Simulation summary

At the optB86b-vdW level, Zr₅Ge₃ (space group P6₃/mcm) shows a magnetic moment per atom of 0.00 Bohr magnetons per atom. At the revPBE+D3 level, alpha-MnMoO₄ (remark: D3 may have made this false; in its own antiferromagnetic order) shows a magnetic moment per atom of 0.00 Bohr magnetons per atom.